Computed values

crystal & symmetry & case & method & remark & result & measured \\
\hline
alpha-MgH2 & P42/mnm & (001) surface, 4.5 Å film & PBEsol+D3(BJ) & doubtful: it includes the strain energy of another functional's geometry & surface energy 1.08 J/m² & - \\
Al3AsInPSb2 & Pmm2, orthorhombic & As-site S, site fraction 1/4 & GGA-PBE & - & substitution energy 0.36 eV & - \\
BrClTi & P4/nmm, tetragonal & - & GGA-PBEsol & - & theoretical widest gap near the Fermi level 0.766 eV; theoretical gap between filled and empty levels 0.766 eV & - \\
F4MnNi & Cmmm, orthorhombic & neutral antisite Mn on the Ni sublattice, supercell of 24 atoms & GGA-PBEsol & - & mean outward shift of the defect site's first shell of neighbours 0.065 Å; largest shift of a host atom 0.086 Å & - \\
ordered Hf0.5Zr0.5O2 & P21/m, monoclinic & (010) slab, film thickness 5.4 Å & GGA-PBEsol & - & ionization potential 5.84 eV & - \\
Mo3S3Se7W2 & Cm, monoclinic & sheet, 2 layers thick & r²SCAN & doubtful & ionization potential 5.45 eV & - \\
COTi2 & R-3m, rhombohedral & neutral Ti vacancy defect, 28-site supercell, all Δμ = 0 relative to the elemental phases & GGA-PBEsol & - & defect formation energy 3.44 eV & - \\
VN (vanadium nitride) & P63/mmc, hexagonal & - & r²SCAN & - & density of states within about 0.2 eV of the Fermi level 0.487 states/eV per atom; mean Fermi velocity 2.673 10⁵ m/s & - \\
MnNiTi2O6 & R3 & - & MS2 & not the ground state; doubtful & theoretical widest gap near the Fermi level 1.069 eV & - \\
AsLiMn & P4/nmm, tetragonal & Li-site Zn, site fraction 1/8 & GGA-PBEsol & doubtful & density of states within about 0.4 eV of the Fermi level 0.321 states/eV per atom & - \\
beta-silicon nitride & - & (0001) slab, film thickness 7.3 Å & PBE0@PBE & - & electron affinity 3.04 eV & Si3N4 (amorphous): electron affinity 2.1 eV \\
Al2CoNi & P4/mmm, tetragonal & - & GGA-PBEsol & - & lattice constant a 2.820 Å; lattice constant c 5.775 Å; density 6.203 g/cm³; mean distance to the nearest neighbour 2.456 Å; shortest distance between two atoms 2.450 Å & - \\
antifluorite diberyllium boride & - & (111) slab, film thickness 10.6 Å & PET-OMat-S (machine-learned potential) & - & surface energy 1.47 J/m² & - \\
ordered TiSi0.5Ge0.5 & Pmmm, orthorhombic & neutral Ti vacancy defect (site 2 of 2), supercell of 32 atoms & GGA-PBEsol & - & mean outward shift of the defect site's first shell of neighbours -0.056 Å; largest shift of a host atom 0.134 Å & - \\
ordered Ge2.5Si0.5N4 & I-4, tetragonal & neutral N self-interstitial, 28-site supercell, all Δμ = 0 relative to the elemental phases & r²SCAN & - & defect formation energy 4.19 eV & - \\
ordered Zr0.5Ti0.5O2 & P2/c, monoclinic & (001) slab, film thickness 5.1 Å & GGA-PBEsol & - & electron affinity 3.34 eV & - \\
PdFe & R-3m & (11-20) surface, 5.4 Å film & GGA-PBE & - & work function 4.40 eV & - \\
CGePbSi & P3m1, trigonal & (11-20) slab, film thickness 5.7 Å & GGA-PBEsol & - & work function 4.84 eV & - \\
C3NbTa2 & Immm, orthorhombic & (010) slab, film thickness 8.9 Å & GGA-PBEsol & doubtful & density of states within about 0.2 eV of the Fermi level 0.295 states/eV per atom & - \\
AsGeSe & Pnna, orthorhombic & sheet, 1-layer-thick film & revPBE+D3(BJ) & - & electron affinity 3.62 eV & - \\
In3Y & - & (111) film, approximately 10 Å thick & GGA-PBE & doubtful & density of states within about 0.2 eV of the Fermi level 0.483 states/eV per atom & - \\
Pb3S2Se & P-3m1, trigonal & (11-20) slab, film thickness 4.2 Å & GGA-PBEsol & - & theoretical band gap 1.64 eV & - \\
Bi3SbTe6 & Pm & sheet, 2 layers & PBEsol+D3(BJ) & - & ionization potential 4.93 eV & - \\
Ba2ZrNbO6 & P4/mmm & neutral O vacancy (next to 1 Nb and 1 Zr), 30-atom cell, from the pure elements & MACE-MPA-0 (machine-learned potential) & - & defect formation energy 6.31 eV & - \\